Computed values

* NbWAsP<sub>3</sub> [Cm], P = 16 GPa: revPBE DOS within ~0.2 eV of E<sub>F</sub> 0.351 states/eV per atom
* NbMoV<sub>2</sub>Se<sub>8</sub> [Pmmm]: PBEsol (remark: doubtful: it includes the strain energy of another functional's geometry) ΔE<sub>f</sub> -0.49 eV/atom
* SiC [R-3m]: PBE a-axis lattice constant 3.101 Å, c-axis length 16.03 Å, mass per unit volume 2.992 g/cm³, mean nearest-neighbour distance 1.762 Å, minimum nearest-neighbour distance for Si 1.913 Å [measured: SiC (phase not stated): density = 3.21 g/cm³ (platelets)]
* ordered YAlGe<sub>0.75</sub>Si<sub>0.25</sub> [Amm2], biaxially strained by +3% in the (001) plane, cell otherwise fixed: LDA theoretical VBM–CBM gap 0.00 eV